Simulation summary

When the aqueous equilibrium [MoO3(C2H3O2)]⁻ + C2H4O2 ⇌ [MoO3(C2H3O2)(C2H4O2)]⁻ (ligand, in any protonation state: acetate) is calculated with DLPNO-CCSD(T)/CBS//B3LYP-D4 plus ωB97M-V/SMD solvation with no outer waters (remark: not checked against measurements, and ωB97M-V/SMD's mean absolute error on binding constants is 8.1 log units), the log K at 25 °C is -1.0.

When ligand exchange between [MoO3(OH)]⁻ and C2H5NO2 yielding [MoO3(C2H4NO2)]⁻ and H2O in aqueous solution (ligand, in any protonation state: acetohydroxamate) is calculated with PBE0-D3(BJ)/SMD//B3LYP-D4 with no outer waters (remark: not checked against measurements, and ωB97M-V/SMD's mean absolute error on binding constants is 8.1 log units), the log K at 25 °C is 2.0.

When ligand exchange between [CrO2(O2)(OH)]⁻ and H2O2 yielding [CrO(O2)2(OH)]⁻ and H2O in aqueous solution (ligand, in any protonation state: peroxide) is calculated with DLPNO-CCSD(T)/CBS//B3LYP-D4 plus ωB97M-V/SMD solvation with no outer waters (remark: not checked against measurements, and ωB97M-V/SMD's mean absolute error on binding constants is 8.1 log units; a large T1 diagnostic), the log K at 25 °C is 3.4.

We ran ωB97M-V/SMD//B3LYP-D4 with no outer waters on the aqueous equilibrium [SnF2(OH)2(H2O)2] + HF ⇌ [SnF3(OH)(H2O)2] + H2O (remark: not checked against measurements, and ωB97M-V/SMD's mean absolute error on binding constants is 8.1 log units) and found that its log K at 25 °C is 6.1 and its standard reaction free energy ΔG° at 25 °C is -34.8 kJ/mol.

We ran LC-ωPBE-D3(BJ)/SMD//B3LYP-D4 with no outer waters on the aqueous equilibrium [VOF(OH)2] + HF + H2O ⇌ [VOF2(OH)(H2O)2] (remark: not checked against measurements, and ωB97M-V/SMD's mean absolute error on binding constants is 8.1 log units) and found that its log K at 25 °C is 0.8.

We ran ωB97M-V/C-PCM//B3LYP-D4 with no outer waters on the aqueous equilibrium [NbOF3(H2O)2] + HF ⇌ [NbF4(OH)(H2O)] + H2O (remark: not checked against measurements, and ωB97M-V/SMD's mean absolute error on binding constants is 8.1 log units) and found that its log K at 25 °C is 2.3.

When the aqueous equilibrium [TaO(OH)3(H2O)2] + HSO3⁻ + H⁺ ⇌ [Ta(SO3)(OH)3(H2O)] + 2 H2O (ligand, in any protonation state: sulfite) is calculated with PBE0-D3(BJ)/SMD//B3LYP-D4 with 12 explicit outer waters (remark: not checked against measurements, and ωB97M-V/SMD's mean absolute error on binding constants is 1.8 log units), the log K at 25 °C is 6.6.

We ran LC-ωPBE-D3(BJ)/SMD//B3LYP-D4 with no outer waters on ligand exchange between [SiO(OH)3]⁻ and C6H6O2 yielding [Si(C6H4O2)(OH)3]⁻ and H2O in aqueous solution (ligand, in any protonation state: catecholate) (remark: not checked against measurements, and ωB97M-V/SMD's mean absolute error on binding constants is 8.1 log units) and found that its log K at 25 °C is 6.3.

We ran DLPNO-CCSD(T)/CBS//B3LYP-D4 plus ωB97M-V/SMD solvation with no outer waters on the reaction [TiO(OH)4]²⁻ + C2H2O4 ⇌ [TiO(C2O4)(OH)2]²⁻ + 2 H2O in aqueous solution (ligand, in any protonation state: oxalate) (remark: not checked against measurements, and ωB97M-V/SMD's mean absolute error on binding constants is 8.1 log units) and found that its log K at 25 °C is 28.1.

When the aqueous equilibrium [TaO(OH)4(H2O)]⁻ + C6H6O2 ⇌ [TaO(C6H4O2)(OH)2(H2O)]⁻ + 2 H2O (ligand, in any protonation state: catecholate) is calculated with r2SCAN-D4/SMD//B3LYP-D4 with 12 explicit outer waters (remark: not checked against measurements, and ωB97M-V/SMD's mean absolute error on binding constants is 1.8 log units), the log K at 25 °C is 8.8.

When ligand exchange between [Sb(OH)4]⁻ and C2H5NO2 yielding [Sb(C2H4NO2)(OH)3]⁻ and H2O in aqueous solution (ligand, in any protonation state: glycinate) is calculated with PBE0-D3(BJ)/SMD//B3LYP-D4 with no outer waters (remark: not checked against measurements, and ωB97M-V/SMD's mean absolute error on binding constants is 8.1 log units), the log K at 25 °C is 4.8.

When the reaction of [Ge(HO2)(OH)5]²⁻ with H2O2 in water to give [Ge(HO2)2(OH)4]²⁻ and H2O (ligand, in any protonation state: peroxide) is calculated with PBE0-D3(BJ)/SMD//B3LYP-D4 with no outer waters (remark: not checked against measurements, and ωB97M-V/SMD's mean absolute error on binding constants is 8.1 log units), the log K at 25 °C is 3.5.

When the aqueous equilibrium [SiO(OH)3]⁻ + C6H6O3 ⇌ [Si(C6H5O3)(OH)4]⁻ (ligand, in any protonation state: maltolate) is calculated with LC-ωPBE-D3(BJ)/SMD//B3LYP-D4 with no outer waters (remark: not checked against measurements, and ωB97M-V/SMD's mean absolute error on binding constants is 8.1 log units), the log K at 25 °C is -2.4.

When the aqueous equilibrium [MoO3(OH)]⁻ + C2H4O3 ⇌ [MoO2(C2H2O3)(OH)(H2O)]⁻ (ligand, in any protonation state: glycolate) is calculated with ωB97M-V/C-PCM//B3LYP-D4 with no outer waters (remark: not checked against measurements, and ωB97M-V/SMD's mean absolute error on binding constants is 8.1 log units), the log K at 25 °C is 3.7.

We ran LC-ωPBE-D3(BJ)/SMD//B3LYP-D4 with no outer waters on ligand exchange between [SiF2(OH)3]⁻ and HF yielding [SiF3(OH)2]⁻ and H2O in aqueous solution (remark: not checked against measurements, and ωB97M-V/SMD's mean absolute error on binding constants is 8.1 log units) and found that its log K at 25 °C is 7.8.

When ligand exchange between [VOF3(OH)(H2O)]⁻ and HF yielding [VOF4(H2O)]⁻ and H2O in aqueous solution is calculated with r2SCAN-D4/SMD//B3LYP-D4 with no outer waters (remark: not checked against measurements, and ωB97M-V/SMD's mean absolute error on binding constants is 8.1 log units), the log K at 25 °C is 7.3.

When the aqueous equilibrium [MoO3(OH)]⁻ + H3PO4 + H2O ⇌ [MoO2(HPO4)(OH)(H2O)2]⁻ (ligand, in any protonation state: phosphate) is calculated with ωB97M-V/SMD//B3LYP-D4 with 12 explicit outer waters (remark: not checked against measurements, and ωB97M-V/SMD's mean absolute error on binding constants is 1.8 log units), the log K at 25 °C is 1.5 and the standard reaction free energy ΔG° at 25 °C is -8.8 kJ/mol.

When the aqueous equilibrium [SnCl2(OH)2(H2O)2] + Cl⁻ + H⁺ ⇌ [SnCl3(OH)(H2O)2] + H2O is calculated with ωB97M-V/C-PCM//B3LYP-D4 with no outer waters and a literature proton hydration energy (remark: not checked against measurements, and ωB97M-V/SMD's mean absolute error on binding constants is 8.1 log units), the log K at 25 °C is 4.1.

We ran DLPNO-CCSD(T)/CBS//B3LYP-D4 plus ωB97M-V/SMD solvation with no outer waters on ligand substitution in aqueous medium ([NbO(OH)3(H2O)2] + C2H4O2 ⇄ [NbO(C2H3O2)(OH)2(H2O)] + 2 H2O) (ligand, in any protonation state: acetate) (remark: not checked against measurements, and ωB97M-V/SMD's mean absolute error on binding constants is 8.1 log units) and found that its log K at 25 °C is 4.0.

We ran PBE0-D3(BJ)/SMD//B3LYP-D4 with no outer waters on the ligand-exchange equilibrium [TaO(OH)3(H2O)2] + C3H7NO2 ⇌ [TaO(C3H7NO2)(OH)3(H2O)] + H2O in water (ligand, in any protonation state: L-alaninate) (remark: not checked against measurements, and ωB97M-V/SMD's mean absolute error on binding constants is 8.1 log units) and found that its log K at 25 °C is 4.1.

We ran r2SCAN-D4/SMD//B3LYP-D4 with no outer waters on [Hf(OH)2(H2O)6]²⁺ + NH2OH = [Hf(NH2O)(OH)(H2O)5]²⁺ + 2 H2O (aqueous) (ligand, in any protonation state: hydroxylamine) (remark: not checked against measurements, and ωB97M-V/SMD's mean absolute error on binding constants is 8.1 log units) and found that its log K at 25 °C is 7.0.

We ran r2SCAN-D4/SMD//B3LYP-D4 with 12 explicit outer waters on the aqueous equilibrium [Hf(OH)4(H2O)2] + HNO2 ⇌ [Hf(NO2)(OH)3(H2O)3] (ligand, in any protonation state: nitrite) (remark: not checked against measurements, and ωB97M-V/SMD's mean absolute error on binding constants is 1.8 log units) and found that its log K at 25 °C is 1.9.

When the reaction [Hf(OH)6]²⁻ + C6H8O7 ⇌ [Hf(C6H5O7)(OH)3]²⁻ + 3 H2O in aqueous solution (ligand, in any protonation state: citrate) is calculated with ωB97M-V/SMD//B3LYP-D4 with no outer waters (remark: not checked against measurements, and ωB97M-V/SMD's mean absolute error on binding constants is 8.1 log units), the log K at 25 °C is 28.9 and the standard reaction free energy ΔG° at 25 °C is -164.9 kJ/mol.

When the aqueous equilibrium [VO2(H2O)4]⁺ + H4SiO4 ⇌ [VO(H3SiO4)(OH)(H2O)3]⁺ + H2O (ligand, in any protonation state: silicate) is calculated with LC-ωPBE-D3(BJ)/SMD//B3LYP-D4 with no outer waters (remark: not checked against measurements, and ωB97M-V/SMD's mean absolute error on binding constants is 8.1 log units), the log K at 25 °C is -0.1.

When [TiOCl3(OH)]²⁻ + H⁺ + Cl⁻ ⇌ [TiOCl4]²⁻ + H2O in water is calculated with ωB97M-V/SMD//B3LYP-D4 with no outer waters and a literature proton hydration energy (remark: not checked against measurements, and ωB97M-V/SMD's mean absolute error on binding constants is 8.1 log units), the log K at 25 °C is 7.2 and the standard reaction free energy ΔG° at 25 °C is -41.2 kJ/mol.

We ran ωB97M-V/SMD//B3LYP-D4 with 12 explicit outer waters on ligand substitution in aqueous medium ([TaO(OH)3(H2O)2] + C10H16N2O8 ⇄ [Ta(C10H12N2O8)(OH)(H2O)] + 4 H2O) (ligand, in any protonation state: ethylenediaminetetraacetate) (remark: not checked against measurements, and ωB97M-V/SMD's mean absolute error on binding constants is 1.8 log units) and found that its log K at 25 °C is 14.1 and its standard reaction free energy ΔG° at 25 °C is -80.7 kJ/mol.

We ran DLPNO-CCSD(T)/CBS//B3LYP-D4 plus ωB97M-V/SMD solvation with no outer waters on ligand substitution in aqueous medium ([WO2(OH)2(H2O)2] + C6H5NO2 ⇄ [WO2(C6H4NO2)(OH)(H2O)] + 2 H2O) (ligand, in any protonation state: picolinate) (remark: not checked against measurements, and ωB97M-V/SMD's mean absolute error on binding constants is 8.1 log units) and found that its log K at 25 °C is 7.8.

We ran ωB97M-V/SMD//B3LYP-D4 with no outer waters on the reaction of [MoO3(O2)]²⁻ with H2O2 in water to give [MoO2(O2)2]²⁻ and H2O (ligand, in any protonation state: peroxide) (remark: not checked against measurements, and ωB97M-V/SMD's mean absolute error on binding constants is 8.1 log units) and found that its log K at 25 °C is 4.5 and its standard reaction free energy ΔG° at 25 °C is -25.4 kJ/mol.

When the aqueous equilibrium [MoOF4(HF)] + HF ⇌ [MoF6(H2O)] is calculated with LC-ωPBE-D3(BJ)/SMD//B3LYP-D4 with no outer waters (remark: not checked against measurements, and ωB97M-V/SMD's mean absolute error on binding constants is 8.1 log units), the log K at 25 °C is -18.4.

We ran r2SCAN-D4/SMD//B3LYP-D4 with 12 explicit outer waters on the aqueous equilibrium [ZrF2(OH)2(H2O)2] + HF + H2O ⇌ [ZrF3(OH)(H2O)4] (remark: not checked against measurements, and ωB97M-V/SMD's mean absolute error on binding constants is 1.8 log units) and found that its log K at 25 °C is 4.8.

We ran PBE0-D3(BJ)/SMD//B3LYP-D4 with 12 explicit outer waters on the aqueous equilibrium [Si(OH)4] + C6H8O7 ⇌ [Si(C6H6O7)(OH)2(H2O)] + H2O (ligand, in any protonation state: citrate) (remark: not checked against measurements, and ωB97M-V/SMD's mean absolute error on binding constants is 1.8 log units) and found that its log K at 25 °C is -0.2.

When the aqueous equilibrium [SiO2(OH)2]²⁻ + C2H6O2 ⇌ [SiO2(C2H5O2)(OH)]²⁻ + H2O (ligand, in any protonation state: ethylene glycol) is calculated with PBE0-D3(BJ)/SMD//B3LYP-D4 with no outer waters (remark: not checked against measurements, and ωB97M-V/SMD's mean absolute error on binding constants is 8.1 log units), the log K at 25 °C is 2.2.